Computed values

- YTlSe2 (R-3m), fixed ScTlSe2 cell: PET-OMat-S (machine-learned potential) elastic constant C44 35.87 GPa, Poisson's ratio (Hill average) 0.282, longitudinal speed of sound in a polycrystal 3.723 km/s, transverse speed of sound in a polycrystal 2.052 km/s, elastic Debye temperature 228.1 K